We ran r²SCAN ΔSCF on r²SCAN+rVV10 geometries on an N atom (in C8H25N4Sn; bonded to 2 C and Sn, and to Hf of the surface) of reacted Sn(NMe2)4 (turned into C8H25N4Sn (with H from the slab, on Hf and O)) on hydroxylated monoclinic HfO2(001), with 7.6 bridging OH per nm² (coverage 0.95 per nm²) (remark: its lab check passed, but had no case like this; other products may be lower) and found that its N 1s BE (vs. E_vac of the adsorbate-free surface, one-point calibration to experiment) is 403.28 eV.